According to HSE06+D3, Hf3PtSe8 [P1] (-3% biaxial strain parallel to (001)) has a theoretical bandgap of 0.8 eV. At the LAK level, Ni3AgSn2Sb [Cm] (at 12 GPa) shows a theoretical bandgap of 0.0 eV. At the r2SCAN level, UCuSn [P63/mmc] (+3% biaxial strain in (0001), no Poisson relaxation) shows a theoretical bandgap of 0.0 eV. As measured, unstrained UCuSn (CaIn2 type, P63/mmc) has a band gap of 0 eV (a metal, no gap). At the DD-r2SCANH level, chalcopyrite CuAlSe2 (+1.5% biaxial strain parallel to (100)) shows a theoretical bandgap of 2.3 eV. In the lab, unstrained CuAlSe2 (I-42d) shows a band gap of 2.6 eV. According to r2SCAN, GeSi2O6 [C222] (+1.6% biaxial strain in (001), no Poisson relaxation) has a theoretical bandgap of 5.2 eV. According to PBEsol+D3, delafossite CuInO2 [R-3m] (+3.38% shear strain between [0001] and [11-20]) has a theoretical bandgap of 0.3 eV. According to r2SCAN, HfAgZn2 [Fm-3m] has a theoretical bandgap of 0.0 eV. According to v2-sregTM, wurtzite GaAs [P63mc] (+1.8% shear strain between [0001] and [1-100]) has a theoretical bandgap of 0.9 eV. Experiment gives unstrained GaAs (F-43m) a band gap of 1.43 eV (bulk). At the PBEsol+DMFT level, Ni5GaSe2 [I4/mmm] shows a theoretical bandgap of 0.0 eV. According to M06-SX, CsCl-type CdO (at 3 GPa) has a theoretical bandgap of 0.0 eV. As measured, CdO (Fm-3m) at ambient pressure has an optical gap of 2.3 eV. At the HSE12 level, MgBe3Ge4P8 [C2] (-2.25% biaxial strain in (001), no Poisson relaxation) shows a theoretical bandgap of 1.8 eV. At the r2SCAN level, half-Heusler TiPtGe [F-43m] shows a theoretical bandgap of 1.1 eV. At the CAM-B3LYP level, CsAgO [I4/mmm] (on the lattice of CsAuO) shows a theoretical bandgap of 5.6 eV. At the PBEsol level, CoPd4Ni2Cu [P4mm] shows a theoretical bandgap of 0.0 eV. At the HSE06+D3(BJ) level, C4H8N10O8 [P-1] shows a theoretical bandgap of 3.7 eV. At the OFR2 level, HfTaW2C4 [C2/m] (-0.8% biaxial strain parallel to (001)) shows a theoretical bandgap of 0.0 eV. According to M06-HF, ordered In0.2Ga0.8P0.8Sb0.2 [R3m] has a theoretical bandgap of 5.0 eV. At the PBEsol+DMFT level, Fe5Si2Ge [I4/mmm] shows a theoretical bandgap of 0.0 eV. According to HSE06, Hf2Co2Au [P4/mbm] has a theoretical bandgap of 0.0 eV. At the HSE06 level, V5RuGe2 [P-4m2] (-1.6% [100] uniaxial strain) shows a theoretical bandgap of 0.0 eV. At the HSE12 level, In5GaSb5As [P3m1] (+0.75% biaxial strain parallel to (0001)) shows a theoretical bandgap of 0.2 eV. According to HSE06, Au6Sn2Bi3Sb [Amm2] (+1.6% [001] uniaxial strain) has a theoretical bandgap of 0.0 eV. At the PBEsol level, Ag2ZnGeTe4 [I-42m] shows a theoretical bandgap of 0.0 eV. According to mBJ, CaMg5As4 [P-3m1] (+2% biaxial strain in (0001), no Poisson relaxation) has a theoretical bandgap of 1.5 eV.